Computed values

Task: estimate the rev-vdW-DF2 result for an adlayer of CH3C on Rh(100) (1.16 nm² cell).
Answer: work function at a coverage of 6.9 per nm² 3.91 eV, mean Bader charge per adsorbate at 6.9 per nm² -0.38 e, work function at a coverage of 7.7 per nm² 3.81 eV, mean Bader charge per adsorbate at 7.7 per nm² -0.36 e, work function at a coverage of 8.6 per nm² 3.69 eV and mean Bader charge per adsorbate at 8.6 per nm² -0.35 e

Q: What does PBEsol on rescaled r2SCAN geometries give for a freestanding 3.01 nm thick membrane with (0001) surface orientation, made of titanium (P6₃/mmc, #194) (13-layer slab) (remark: this method missed its lab check on elements' work functions)?
A: The WF is 4.52 eV.